Calculated properties

rev-vdW-DF2 run on surface reaction AlH(Me-amd)(ads) → AlH(ads) + Me-amd(ads) on Al/Sc-terminated Al₃Sc(111), Me-amd: N,N'-dimethylacetamidinate (remark: this method missed its lab check; DFT didn't follow the whole path) finished: intrinsic activation energy of the surface step, from the adsorbed reactant = 0.57 eV
RPBE//rev-vdW-DF2 run on decomposition of adsorbed CH₃CH to adsorbed CH₃ and adsorbed CH on the Ni(111) surface finished: intrinsic activation energy of the surface step, from the adsorbed reactant = 1.02 eV
optB88-vdW//rev-vdW-DF2 run on the reaction CH3CH2C(O)CHCCHC* → CH3CH2C(O)CHCCC* + H* on Ir(211) (remark: the same calculation in rev-vdW-DF2 missed its lab check) finished: intrinsic activation energy of the surface step, from the adsorbed reactant = 1.02 eV
rev-vdW-DF2 run on the reaction CH2CHC* → CHCHC* + H* on Al-terminated γ-TiAl(110) (remark: this method missed its lab check) finished: intrinsic activation energy of the surface step, from the adsorbed reactant = 0.72 eV
r2SCAN+rVV10//rev-vdW-DF2 run on AlH₂(Me-amd)* decomposition to AlH₂* and Me-amd* on Ru(0001), Me-amd: N,N'-dimethylacetamidinate (remark: the same calculation in rev-vdW-DF2 missed its lab check) finished: intrinsic activation energy of the surface step, from the adsorbed reactant = 0.55 eV, E_TS relative to the gas-phase reactant = -3.55 eV
optB88-vdW//rev-vdW-DF2 run on the reaction Ta(N(CH3)2)N* → TaN* + N(CH3)2* on N-terminated ε-TaN(10-11) (remark: the same calculation in rev-vdW-DF2 missed its lab check) finished: intrinsic activation energy of the surface step, from the adsorbed reactant = 0.65 eV
r2SCAN+rVV10//rev-vdW-DF2 run on dissociation of MoH₂* into MoH* and H* on Si-terminated hexagonal MoSi₂(101̄1) (remark: the same calculation in rev-vdW-DF2 missed its lab check; the surface itself rearranges; an adsorbed atom has sunk below the surface; the barrier may be far too high, as the path may not begin at the reactant's lowest pose) finished: intrinsic activation energy of the surface step, from the adsorbed reactant = 0.49 eV
r2SCAN+rVV10//rev-vdW-DF2 run on the reaction Al(EtCp)(CH3)* → Al(CH3)* + (EtCp)* on Al/Co-terminated CoAl(110) (remark: the same calculation in rev-vdW-DF2 missed its lab check; the slab's lower magnetic state isn't used) finished: intrinsic activation energy of the surface step, from the adsorbed reactant = 0.65 eV
optB88-vdW//rev-vdW-DF2 run on the reaction cyclo[CH(SiI2)CHCHCHCH]* → (Cp)* + SiI2* on Si-terminated PtSi(011) (axes b < a < c) (remark: the same calculation in rev-vdW-DF2 missed its lab check) finished: intrinsic activation energy of the surface step, from the adsorbed reactant = 1.21 eV
RPBE//rev-vdW-DF2 run on Al(CH₃)* dissociation into Al* and CH₃* on Mo(110) (remark: the saddle is mainly another motion than the bond's breaking) finished: intrinsic activation energy of the surface step, from the adsorbed reactant = 1.00 eV
rev-vdW-DF2 run on the reaction HCl* → Cl* + H* on Co/Si-terminated CoSi2(110) (remark: this method missed its lab check) finished: intrinsic activation energy of the surface step, from the adsorbed reactant = 0.08 eV, E_TS relative to the gas-phase reactant = -0.20 eV
rev-vdW-DF2 run on SiF₃I* → SiF₃* + I* on the Si/Ti-terminated C54-TiSi₂(131) surface (lattice parameters a < b < c) (remark: this method missed its lab check) finished: intrinsic activation energy of the surface step, from the adsorbed reactant = 0.12 eV, E_TS relative to the gas-phase reactant = -0.75 eV
rev-vdW-DF2 run on elementary step Ti(HCl)(NH)Cl₂* → Ti(NH)Cl₂* + HCl* on TiN(100) with mixed N/Ti termination (remark: this method missed its lab check; freeing the products takes more than this barrier; a reactant or product has no intact minimum) finished: intrinsic activation energy of the surface step, from the adsorbed reactant = 0.12 eV
r2SCAN+rVV10//rev-vdW-DF2 run on the reaction CHCHCHCHCH* → CHCHCCHCH* + H* on Si-terminated NiSi2(111) (remark: the same calculation in rev-vdW-DF2 missed its lab check) finished: intrinsic activation energy of the surface step, from the adsorbed reactant = 1.12 eV
optB88-vdW//rev-vdW-DF2 run on decomposition of surface-bound Al(CH₃)₂Cl to surface-bound Al(CH₃)₂ and chlorine adatom on W(110) (remark: the same calculation in rev-vdW-DF2 missed its lab check; it probably has a faster way to split) finished: intrinsic activation energy of the surface step, from the adsorbed reactant = 0.04 eV, E_TS relative to the gas-phase reactant = -1.99 eV
RPBE//rev-vdW-DF2 run on bond-breaking step that turns adsorbed Al(C₂H₅)Cl into adsorbed Al(C₂H₅) plus chlorine adatom on Al/Ir-terminated IrAl(110) finished: intrinsic activation energy of the surface step, from the adsorbed reactant = 0.22 eV